Compound & Symmetry & System & Theory & Calculated bandgap energy [eV] \\
\hline
CoPt$_{3}$Al$_{4}$ & #146 & - & LDA & 0.00 \\
PdSnS$_{4}$ & #10 & 2D form, 1L & HSE06+D3 & 1.71 \\